DFT (r2SCAN) gives MgZnSi2As4 (I-4) a largest shear thickness coupling k2 of 0.1 %, a largest clamped film e31f of 0.08 C/m² and a largest harvesting figure of 0.1 GPa.
r2SCAN and HSE06 predicts that La3CoSiS7 (P6_3) has a largest shear thickness coupling k2 of 6.1 %, a largest clamped film e31f of 0.83 C/m² and a largest harvesting figure of 3.9 GPa.
r2SCAN+rVV10 and r2SCAN predicts that BeCdSn2As4 (I-4) has a largest shear thickness coupling k2 of 0.0 %, a largest clamped film e31f of 0.06 C/m² and a largest harvesting figure of 0 GPa.
r2SCAN+rVV10 and r2SCAN gives orthorhombic GeS2 (Fdd2) a largest shear thickness coupling k2 of 0.8 %, a largest clamped film e31f of 0.08 C/m² and a largest harvesting figure of 0.1 GPa.